Within DFT (PBEsol), Mg substituting for In (site 4 of 5) in In5BN3P3 (space group P3m1) (20% Mg) is found to have a density of states within about 0.4 eV of the Fermi level of 0.268 states/eV per atom.
rhombohedral ZnPdIr2Sc4 (space group R-3m, No. 166) was studied in HSE06 hybrid DFT, where its density of states within about 0.4 eV of the Fermi level equals 0.410 states/eV per atom.
A substitutional arsenic impurity at the oxygen site (As(O)) (5-fold site) in orthorhombic calcium metagermanate perovskite (1 in 24) was studied in r2SCAN meta-GGA, where its net spin moment of the cell equals 1 μB and its largest spin moment on one atom equals 0.368 μB.
Within r2SCAN-L, a neutral gallium monovacancy (V(Ga)) (site 3 of 3) in monoclinic Al3Ga3NAs5 (space group Pm, No. 6) (24-atom cell) is found to have a density of states within about 0.4 eV of the Fermi level of 0.332 states/eV per atom.
A film with its surfaces parallel to the (001) planes of AgRbS3 (about 10 Å thick (on the ordered crystal's own axes)) was studied in PBEsol+D3(BJ), where its ionization energy equals 4.62 eV.
triclinic Al2Rb2As2O (space group P-1, No. 2) was studied in DFT (PBEsol) (remark: doubtful), where its hole mass (harmonic mean over directions) equals 0.440 m_e.
Within GAM, a substitutional antimony impurity at the tungsten site (Sb(W)) (site 3 of 3) in trigonal W3V2C2N3 (space group P3m1, No. 156) (1 in 12) (remark: doubtful: it includes the strain energy of another functional's geometry) is found to have a substitution energy of 4.78 eV.
Within DFT (PBEsol), a neutral iron monovacancy (V(Fe)) (site 3 of 4) in monoclinic Ni7Co5Fe4 (space group P2/m, No. 10) (32-atom cell) is found to have a density of states within about 0.4 eV of the Fermi level of 1.002 states/eV per atom, a spin polarisation near the Fermi level of -49.19 %, a net spin moment of the cell of 43.58 μB and a largest spin moment on one atom of 2.744 μB.